Q: What does HSE06-D3(BJ) on r²SCAN+rVV10 geometries give for a parallel bilayer of boron phosphide on MoS2 in AbA Ca stacking (sites lettered from the bottom, anions in capitals, strained to a common lattice) (remark: not checked against measurements; sensitive to the layer spacing, which this method didn't relax)?
A: The energy relative to AbA Bc stacking is 49.86 meV per unit cell.